First-principles data

SevenNet-l3i5 (machine-learned potential) run on Ti4CdSnC2 in P-6m2, No. 187 finished: C44 = 43.69 GPa
PET-MAD-S 1.6 (machine-learned potential) run on Be2Cd2HgSe5 in P3m1, No. 156 finished: C44 = 16.61 GPa